| Crystal | Space group | Functional | Highest zone-centre vibration of the computed cell [cm⁻¹] |
|---|---|---|---|
| MoO$_4$Pb | P2$_1$3 | PET-OMAD-S (machine-learned potential) | 905.1 |
| ordered ZnS$_{0.5}$Te$_{0.5}$ | I-42d | DFT-r2SCAN | 296.7 |